Al(C2H5)2Cp adsorbed on Al-terminated γ-TiAl(110) was studied in rev-vdW-DF2 (remark: some starts fell apart, so it may be short-lived), where its nearest-neighbor distance from adsorbate Al to surface Al equals 2.65 Å, its closest Al(ads)–Ti(surf) contact equals 2.95 Å, its closest C(ads)–Al(surf) contact equals 2.25 Å, its length of the longest Al-C bond within the adsorbed species equals 2.22 Å and its longest intra-adsorbate C-C bond length equals 1.54 Å. Within r²SCAN-D4//ωB97X-D3(BJ), the gas-phase bond fission of SnFBr3 yielding SnBr3 + F (remark: not checked against measurements) is found to have a bond dissociation energy at 0 K of 4.46 eV.